At the r2SCAN level, tetragonal LiAl₅S₈ (lithium aluminum sulfide) in I4̄m2 shows a volume per atom of 22 Å³ per atom.